First-principles data

Task: estimate the r2SCAN+rVV10 result for Sn<sub>2</sub>Hg<sub>2</sub>STe<sub>2</sub>Se in Pm.
Answer: mean distance from the Hg site to its 3 nearest neighbours 2.960 Å

Task: estimate the r2SCAN+rVV10 result for PbHgS<sub>2</sub> in C2/m.
Answer: mean distance from the Hg site to its 3 nearest neighbours 2.734 Å